DFT results

B1 Ba1 F1 O3 Zn1 (space group P-6, hexagonal), (11-20)-plane biaxial strain: +2% / r2SCAN meta-GGA / static dielectric constant 11.2